Computed values

crystal; space group; functional; E_form [eV atom⁻¹]
C16H24MgN2O8; No. 2; r2SCAN+rVV10; -0.5